DFT results

* oxygen vacancy with incorporated nitrogen near the interface between amorphous HfO₂ and the amorphous SiO₂ beneath it, 2.7 Å deep in a-HfO₂, measured from interface 1: DFT-HSE06 (remark: one site in one model; the passivant doesn't stay bonded at the defect; the defect moves or rebonds away from this site; includes a wider rearrangement of the stack; this method missed its lab check) E(+5/+4) − EV, with EV of amorphous HfO₂ 1.00 eV